Computed values

V₅B₂S (space group I4/mcm) was studied in r2SCAN, where its EFG Vzz (B) equals 0.38 ×10²¹ V/m², its B quadrupolar asymmetry parameter ηQ equals 0.40, its unsigned quadrupole coupling constant (QCC) of B equals 0.369 MHz, its highest ν_NQR(B) equals 0.189 MHz, its EFG Vzz (S) equals 3.31 ×10²¹ V/m² and its S quadrupolar asymmetry parameter ηQ equals 0.00. Within r²SCAN+rVV10, TlHS₄ (space group P1̄) is found to have an EFG Vzz (Tl) of -8.39 ×10²¹ V/m², a Tl quadrupolar asymmetry parameter ηQ of 0.35, an EFG Vzz (H) of 1.69 ×10²¹ V/m², a H quadrupolar asymmetry parameter ηQ of 0.16, an unsigned quadrupole coupling constant (QCC) of H of 0.117 MHz and a highest ν_NQR(H) of 0.092 MHz.